compound; space group; theory; result
monoclinic Sr3LaP3; Cc; r2SCAN; "density ρ 4.19 g/cm^3; formation energy with respect to competing phases 6 meV/atom; E_coh 4.23 eV per atom"
tetragonal HfCuGe2; P4/nmm; r2SCAN; "density ρ 9.99 g/cm^3; formation energy with respect to competing phases -3 meV/atom; E_coh 4.94 eV per atom; N(E_F) 0.38 per eV per atom"